Q: What does ωB97X-D3(BJ) give for gaseous S(NEtMe)2⁺ (doublet, cation of: bis(ethylmethylamido)sulfur)?
A: The zero-point energy is 6.127 eV.

Task: estimate the DFT (PBEsol) result for the band of the C-C stretch of CH bonded to two C (mixed with the bend of CH bonded to two C and Co; the highest in wavenumber of 4 such; 2 modes per cell) at the reacting site after the step aniline → NHPh* + H* (aniline dissociates at a bond to H) on Co(0001) with no preadsorbed species (0.8 nm² cell) (remark: not checked against measurements; the product may have lower forms).
Answer: infrared intensity (per cell, field normal to the surface) 0.9 km/mol

Task: estimate the DD-r2SCAN result for a hydrogen interstitial paired with a tungsten dopant on a hafnium site in hafnium zirconium oxide HfZrO4 (Pc, no. 7) (net spin 1 μB at charge +2 and 2 μB at charge +1, in a metastable form at charge +2) (remark: the pair isn't bound at some charges; such barriers missed their lab check, and real ones can be far lower).
Answer: classical capture barrier from the configuration-coordinate curves (electron capture at charge +2) 1.36 eV and Marcus capture barrier (electron capture at charge +2) 1.24 eV

Task: estimate the r2SCAN+rVV10 result for the etch step (*Si)GeH2(OH) + HF(g) + H2O(g) → *SiH + GeH2F(OH)(g) + H2O(g) (HF breaking the last Ge-Si back bond, with H2O as the proton's relay) on slab of Si(111) whose top-layer atoms are each capped with one H (1.15 nm² cell) (remark: the reference surface relaxed to a lower form; the saddle covers only part of the step).
Answer: change in the cell's outward dipole (at the transition state, from the surface before the step) 0.60 e Å, Hirshfeld charge of the reacting Si atom (at the transition state) -0.14 e, Hirshfeld charge of the reacting Ge atom (at the transition state) 0.46 e, Hirshfeld charge of the reacting F atom (at the transition state) -0.18 e and Hirshfeld charge of the reacting O atom (at the transition state) -0.09 e

Q: What does CCSD(T)//ωB97X-D3(BJ) give for the gas-phase dissociative electron attachment e⁻ + YCl2(NEt2) → YCl(NEt2) + Cl⁻ (remark: not checked against measurements)?
A: The thermochemical threshold energy at 0 K is 1.86 eV.

Q: What does HSE06 on r2SCAN geometries give for F-43m InSb containing 9.0×10²⁰ cm⁻³ of Mg_In defects (6.25% of In sites) (periodic array of neutral dopants, at the undoped r2SCAN+rVV10 lattice, no spin-orbit coupling) (remark: not checked against measurements)?
A: The Fermi level below the valence band edge (undoped host with as many holes in rigid bands) is 0.313 eV and the density of states at the Fermi level (undoped host with as many holes in rigid bands) is 4.7e+21 per eV per cm³.

Q: What does rev-vdW-DF2//r2SCAN+rVV10 give for the etch step NF3(g) → 3 F (each on 1 Si) + N (on 1 N), with the surface's Si-N parted, and Si-N and Si-N formed (NF3 breaking its N-F bond) on bare β-Si3N4(0001) (1.50 nm² cell) (remark: not checked against measurements; the surface is metastable, as it has a lower form)?
A: The adsorption energy before reaction (negative if bound) is -0.48 eV and the reaction energy (from the separated reactants to the product) is -12.51 eV.

Q: What does PBE0-D3(BJ) on r2SCAN+rVV10 geometries give for the reaction Si-O + H2 → Si-H + H-O of one molecule with one Si-O bond in MgSiO3 in non-crystalline form (at one 1.68 Å bond picked as typical, with the attacked Si bonded to 4 O, and the leaving O to 2 Si and 1 Mg at angles of 90° and 154° to the bond) (remark: the same calculation in r2SCAN+rVV10 missed its lab check on reaction energies; a learned potential made the glass; other bonds change too; the search is unsure in glasses with a metal)?
A: The reaction energy (from the free gas and the empty glass, negative if favourable) is 1.51 eV.

Task: estimate the PBE0-D3(BJ)//ωB97X-D3(BJ) result for the gas-phase dissociative electron attachment e⁻ + Si(OMe)3(dmae) → Si(OMe)2(dmae)⁻ (rearranged) + OCH3 (dmae: 2-dimethylaminoethoxo) (remark: not checked against measurements).
Answer: thermochemical threshold energy at 0 K 3.68 eV

Q: What does DFT (r2SCAN) give for migration of the sulfur interstitial in nickel silicide Ni2Si (Pnma, no. 62) (remark: not checked against measurements; the small cell strains the interstitial, raising its energy; the small cell strains the saddle, raising its energy; an unconverged hop may be higher)?
A: The migration barrier for diffusion within the (001) plane (without zero-point energy) is 0.47 eV and the migration barrier for diffusion within the (001) plane (with zero-point energy) is 0.46 eV.

Q: What does DD-RSH-CAM give for an iron dopant on a boron site in Al7BN8 (Cm, no. 8) (an ordered alloy) (remark: this method missed its lab check on levels)?
A: The emission width at 300 K (hole capture at charge -1) is 0.66 eV.

Q: What does B2GP-PLYP-D3(BJ)//ωB97X-D3(BJ) give for the capture of a free electron by vapor-phase Cr(C2H4)(CO)4 with dissociation to Cr(CO)4⁻ + C2H4 (remark: not checked against measurements; spin-contaminated)?
A: The thermochemical threshold energy at 0 K is -0.15 eV.

Q: What does DD-PBE0 on HSE06 geometries give for a magnesium-vacancy complex in cubic diamond (C) (charge -1, spin 3/2, about C2h symmetry, nucleus: C with 4 C at 1.54 to 1.55 Å, 2.42 Å from the atom with the most spin, mean of 4 alike) (remark: the ground state is unsure)?
A: The isotropic ¹³C hyperfine coupling a is 7.76 MHz, the axial ¹³C hyperfine coupling b (A∥ = a + 2b) is 1.43 MHz and the net spin on the atom (in its Voronoi cell) is 0.030 electrons.

Task: estimate the rev-vdW-DF2 result for the reaction Zr(cyclo[CCHCHCHCH])CpCl2* → ZrCpCl2* + cyclo[CCHCHCHCH]* on Al-terminated D023-ZrAl3(110).
Answer: Zr-C distance in the transition state (breaking bond) 3.47 Å, magnitude of the transition state's imaginary frequency (rigid slab) 64 cm-1, net Bader charge on the adsorbate in the transition state -1.79 e and zero-point correction to the forward barrier -0.02 eV

Task: estimate the RPBE//r2SCAN+rVV10 result for the reaction Sn(PMe3)* + 4 F* → Sn vacancy + SnF4(PMe3)(g) at a top Sn atom (originally bonded to 5 O and 1 F) on fluorinated rutile SnO2(110) slab with 9.3 surface F per nm² (1.29 nm² cell) (remark: not checked against measurements; a state may be metastable; sensitive to the slab's thickness).
Answer: desorption energy of the etch product 0.61 eV

Q: What does DFT (r2SCAN) give for a Zn atom (bonded to 4 O; 3.58 Å from the defect) at an O vacancy holding one H (charge -1; as H on metal; the missing O was bonded to 2 Ga and 1 Zn; nearest metals Ga at 1.4 Å, Ga at 2.0 Å, Zn at 2.0 Å, Ga at 3.3 Å and Ga at 3.5 Å) in amorphous Ga-Zn mixed oxide with a molar Ga-to-Zn ratio of 1:1 (remark: such values missed their lab check; a learned potential made the glass; metals trap two of the electrons; includes a lasting rearrangement of the glass)?
A: The quadrupole coupling C_Q of ⁶⁷Zn is 26.7 MHz and the field-gradient asymmetry η is 0.42.